{"compound": "IrGaO₄", "space_group": "I4₁md", "system": "neutral vacant O site, O-rich", "method": "r2SCAN", "defect formation energy [eV]": 2.55}
{"compound": "SrZrGeO5", "space_group": "C2/c", "system": "neutral O vacancy, O-rich", "method": "HSE06", "defect formation energy [eV]": 4.14}
{"compound": "Rh₆SrSb₄", "space_group": "P6̄m2", "system": "neutral vacant Sb site, Sb-rich", "method": "r2SCAN", "defect formation energy [eV]": 2.88}
{"compound": "Ba3NiRu2O9", "space_group": "P63/mmc", "system": "neutral O vacancy, O-rich", "method": "r2SCAN", "defect formation energy [eV]": 3.58}
{"compound": "spinel WNa₂O₄", "system": "neutral vacant W site, W-rich", "method": "r2SCAN", "defect formation energy [eV]": 13.83}
{"compound": "benitoite-type TiBaSi₃O₉", "system": "neutral vacant O site, O-rich", "method": "r2SCAN", "defect formation energy [eV]": 5.88}
{"compound": "normal spinel Ga₂CoO₄", "system": "neutral vacant O site, O-rich", "method": "r2SCAN", "defect formation energy [eV]": 5.37}
{"compound": "ZrSr₄N₄", "space_group": "P1̄", "system": "neutral vacant N site, N-rich", "method": "r2SCAN", "defect formation energy [eV]": 2.44}
{"compound": "TiGa₄O₈", "space_group": "C2/m", "system": "neutral vacant O site, O-rich", "method": "r2SCAN", "defect formation energy [eV]": 4.20}
{"compound": "Sr6Ru3O14", "space_group": "P3", "system": "neutral O vacancy, O-rich", "method": "r2SCAN", "defect formation energy [eV]": 2.25}
{"compound": "La2MgTiO6", "space_group": "P21/c", "system": "neutral O vacancy, O-rich", "method": "r²SCAN+U", "defect formation energy [eV]": 6.67}
{"compound": "Hf₆ON", "space_group": "R3̄", "system": "neutral vacant N site, N-rich", "method": "r2SCAN", "defect formation energy [eV]": 3.94}